First-principles data

r2SCAN meta-GGA gives W_Al⁰ (site 1 of 3) in WAl3 (Pmm2) (32 atoms/cell) a mean outward shift of the defect site's first shell of neighbours of 0.003 Å and a largest shift of a host atom of 0.035 Å. r2SCAN meta-GGA predicts that Ga_Al⁰ (next to 3 As and 1 P) in Ga5Al3P3As5 (P3m1) (48 atoms/cell) has a mean outward shift of the defect site's first shell of neighbours of -0.001 Å and a largest shift of a host atom of 0.003 Å. r2SCAN meta-GGA predicts that Vac_In⁰ (site 7 of 7) in In7PAs4Sb2 (R3m) (42 atoms/cell) has a mean outward shift of the defect site's first shell of neighbours of 0.024 Å and a largest shift of a host atom of 0.388 Å. r²SCAN+rVV10 predicts that Vac_Te⁰ (next to 1 Mo and 2 Ti) in Ti2WMoTe8 (Pmm2) (24 atoms/cell) has a mean outward shift of the defect site's first shell of neighbours of 0.283 Å and a largest shift of a host atom of 0.637 Å. r2SCAN meta-GGA predicts that a neutral Cu vacancy (site 2 of 3) in PdCu5Zn6 (Cmmm) (36-atom cell) has a mean outward shift of the defect site's first shell of neighbours of -0.028 Å and a largest shift of a host atom of 0.075 Å. r2SCAN meta-GGA gives Vac_O⁰ in NaTlO2 (P6_3/mmc) (32 atoms/cell) a mean outward shift of the defect site's first shell of neighbours of 0.055 Å and a largest shift of a host atom of 0.379 Å. r2SCAN meta-GGA predicts that Vac_Sr⁰ in SrMg2Y (P4/mmm) (32 atoms/cell) has a mean outward shift of the defect site's first shell of neighbours of -0.037 Å and a largest shift of a host atom of 0.106 Å. r2SCAN meta-GGA predicts that Vac_Sr⁰ in SrCa2Au (P4/mmm) (32 atoms/cell) has a mean outward shift of the defect site's first shell of neighbours of -0.142 Å and a largest shift of a host atom of 0.579 Å. r2SCAN meta-GGA predicts that Ga_Mn⁰ in Cu2MnGaSe4 (I-42m) (32 atoms/cell) has a mean outward shift of the defect site's first shell of neighbours of -0.039 Å and a largest shift of a host atom of 0.064 Å. r2SCAN meta-GGA predicts that Zn_W⁰ in HfWZn4 (F-43m) (24 atoms/cell) has a mean outward shift of the defect site's first shell of neighbours of 0.040 Å and a largest shift of a host atom of 0.047 Å. r2SCAN meta-GGA predicts that Va_V⁰ (site 1 of 2) in MgV2HfO6 (R3) (40 atoms/cell) has a mean outward shift of the defect site's first shell of neighbours of 0.223 Å and a largest shift of a host atom of 0.246 Å. r2SCAN meta-GGA predicts that Ti_Nb⁰ in TiNbMo6 (Amm2) (32 atoms/cell) has a mean outward shift of the defect site's first shell of neighbours of -0.002 Å and a largest shift of a host atom of 0.018 Å.